Simulation summary

We ran r2SCAN on Ni₂Sn in P6₃/mmc, #194 and found that its energy of formation is -0.11 eV/atom.

We ran PBE on SnPN3 in Amm2 (remark: doubtful: it includes the strain energy of another functional's geometry) and found that its energy of formation is 0.09 eV/atom.